Calculations on Pd2Al3 [P63/mmc, hexagonal] (at 6 GPa) with MS-B86bl yield a density of states N(E) averaged over approximately E_F ± 0.2 eV of 0.380 states/eV per atom.

Calculations on MnRhCoSi [F-43m, cubic] with HSE yield a density of states N(E) averaged over approximately E_F ± 0.2 eV of 0.215 states/eV per atom, a spin polarization near the Fermi level of 61.88 % and a largest local spin magnetic moment μ_spin of 3.768 Bohr magnetons.

Calculations on In4NAs2Sb [R3m] (-3% uniaxial strain along [0001]) with optB88-vdW yield a density of states N(E) averaged over approximately E_F ± 0.2 eV of 0.122 states/eV per atom.

Calculations on Ag8Sn [I4/mmm] with HSE (remark: doubtful) yield a density of states N(E) averaged over approximately E_F ± 0.2 eV of 0.201 states/eV per atom.

Calculations on PtCu3Al4 [P4/mmm, tetragonal] with DFT-LDA yield a density of states N(E) averaged over approximately E_F ± 0.2 eV of 0.238 states/eV per atom.

With r²SCAN-L, we obtain for PtAgIr6 [P4/mmm, tetragonal] a density of states N(E) averaged over approximately E_F ± 0.2 eV of 1.588 states/eV per atom.

Calculations on tetragonal Mo2B [I4/mcm] (+1% uniaxial strain along [001], other dimensions held) with GGA-PBEsol yield a density of states N(E) averaged over approximately E_F ± 0.2 eV of 0.689 states/eV per atom, an E_strained − E_unstrained of 1.769 meV/atom and an axial stress under uniaxial loading (tensile positive) of 4.774 GPa.

With GGA-PBEsol, we obtain for TiNb4C4 [I4/m, tetragonal] (-1% uniaxial strain along [110]) a density of states N(E) averaged over approximately E_F ± 0.2 eV of 0.482 states/eV per atom, an E_strained − E_unstrained of 1.541 meV/atom and an axial stress under uniaxial loading (tensile positive) of -4.161 GPa.

Calculations on PbCrF6 [R-3, rhombohedral] with GGA-PBEsol yield a density of states N(E) averaged over approximately E_F ± 0.2 eV of 0.860 states/eV per atom and a spin polarization near the Fermi level of 100 %.

With r²SCAN, we obtain for Ti2RhCu3Al2 [P3m1, trigonal] a density of states N(E) averaged over approximately E_F ± 0.2 eV of 0.559 states/eV per atom.

With mBEEF, we obtain for AgCuSeO4 [I-4] a density of states N(E) averaged over approximately E_F ± 0.2 eV of 0.352 states/eV per atom.

Calculations on RuIr3 [Pm-3m, cubic] with WC yield a density of states N(E) averaged over approximately E_F ± 0.2 eV of 0.949 states/eV per atom.

Calculations on MnP-type palladium monosilicide with HSE yield a density of states N(E) averaged over approximately E_F ± 0.2 eV of 0.189 states/eV per atom.

Calculations on CuSnSb2 [I-42d, tetragonal] (+1.5% biaxial strain in the (001) plane, other dimensions held) with GGA-PBEsol yield a density of states N(E) averaged over approximately E_F ± 0.2 eV of 0.522 states/eV per atom, an E_strained − E_unstrained of 4.237 meV/atom and a direction-averaged in-plane stress σ_ip (positive for tension) of 1.573 GPa.

Calculations on ordered Ta1.5Nb1.5W [Imm2, orthorhombic] (at 12 GPa) with DFT-LDA yield a density of states N(E) averaged over approximately E_F ± 0.2 eV of 0.985 states/eV per atom.

Calculations on Zr3Ir2PdAl3 [P-62m, hexagonal] (on the lattice of Zr3Co2PdAl3) with r²SCAN yield a density of states N(E) averaged over approximately E_F ± 0.2 eV of 0.363 states/eV per atom.

Calculations on NbGeO4 [Cmmm] (+1% biaxial strain in the (001) plane) with r²SCAN yield a density of states N(E) averaged over approximately E_F ± 0.2 eV of 0.239 states/eV per atom, an E_strained − E_unstrained of 2.624 meV/atom and a direction-averaged in-plane stress σ_ip (positive for tension) of 4.518 GPa.

With DFT-LDA, we obtain for La3Sn4Ge2 [C2/m, monoclinic] a density of states N(E) averaged over approximately E_F ± 0.2 eV of 0.490 states/eV per atom.

With GGA-PBEsol, we obtain for MgHf3N4 [I4/mmm, tetragonal] (+2.25% uniaxial strain along [001], other dimensions held) a density of states N(E) averaged over approximately E_F ± 0.2 eV of 0.196 states/eV per atom, an E_strained − E_unstrained of 8.363 meV/atom and an axial stress under uniaxial loading (tensile positive) of 10.48 GPa.

Calculations on VWZn [P3m1] (-2% biaxial strain in the (11-20) plane) with BEEF-vdW yield a density of states N(E) averaged over approximately E_F ± 0.2 eV of 0.746 states/eV per atom, an average electron speed at the Fermi level of 3.036 10⁵ m/s, an E_strained − E_unstrained of 14.44 meV/atom and a direction-averaged in-plane stress σ_ip (positive for tension) of -8.267 GPa.

With TM, we obtain for NaGaBi [C2/m, monoclinic] a density of states N(E) averaged over approximately E_F ± 0.2 eV of 0.120 states/eV per atom.

With optPBE-vdW, we obtain for Ba2AuCuP2 [P-6m2, hexagonal] (at 6 GPa) a density of states N(E) averaged over approximately E_F ± 0.2 eV of 0.131 states/eV per atom.

With BEEF-vdW, we obtain for Cr3Al [Pm-3n, cubic] a density of states N(E) averaged over approximately E_F ± 0.2 eV of 0.745 states/eV per atom, a polycrystalline shear modulus in the Voigt-Reuss-Hill approximation of 121.2 GPa, a VRH Young's modulus of 304.7 GPa, an elastic modulus C11 of 410.9 GPa, an elastic modulus C12 of 108.2 GPa and an elastic modulus C44 of 104.4 GPa.

Calculations on Hf3SiO [Cmcm, orthorhombic] (on the lattice of Ti3SiO) with HISS yield a density of states N(E) averaged over approximately E_F ± 0.2 eV of 0.171 states/eV per atom.

Calculations on ZrV3 [P4/nmm, tetragonal] with MS1 yield a density of states N(E) averaged over approximately E_F ± 0.2 eV of 1.479 states/eV per atom.

With DFT-LDA, we obtain for WMoIrCu [Pmm2] a density of states N(E) averaged over approximately E_F ± 0.2 eV of 0.686 states/eV per atom and an average electron speed at the Fermi level of 4.055 10⁵ m/s.

Calculations on A15 Nb3Pt [Pm-3n, cubic] (-3% biaxial strain in the (110) plane) with vdW-DF3-opt2 yield a density of states N(E) averaged over approximately E_F ± 0.2 eV of 1.199 states/eV per atom.

With PBEsol+D3(BJ), we obtain for CaMgCu2P2 [P-3m1, trigonal] a density of states N(E) averaged over approximately E_F ± 0.2 eV of 0.085 states/eV per atom.

With r²SCAN, we obtain for NaUN4 [R-3m] a density of states N(E) averaged over approximately E_F ± 0.2 eV of 0.682 states/eV per atom.

With HSE, we obtain for TiCu2 [Cmcm, orthorhombic] (+0.75% uniaxial strain along [001]) a density of states N(E) averaged over approximately E_F ± 0.2 eV of 0.185 states/eV per atom, an E_strained − E_unstrained of 0.468 meV/atom and an axial stress under uniaxial loading (tensile positive) of 1.556 GPa.

With HSEsol, we obtain for B2 CoFe (+4.5% biaxial strain in the (110) plane) a density of states N(E) averaged over approximately E_F ± 0.2 eV of 0.152 states/eV per atom, a spin polarization near the Fermi level of 53.17 % and a largest local spin magnetic moment μ_spin of 3.323 Bohr magnetons. Experimentally, unstrained CoFe (CuZn type, Pm-3m) has an ordered moment of 3 μB (for Fe, ordered state).

Calculations on TaCo4Al5 [P4/mmm, tetragonal] (+0.5% biaxial strain in the (001) plane) with vdW-DF2 yield a density of states N(E) averaged over approximately E_F ± 0.2 eV of 0.568 states/eV per atom, an E_strained − E_unstrained of 0.613 meV/atom and a direction-averaged in-plane stress σ_ip (positive for tension) of 1.287 GPa.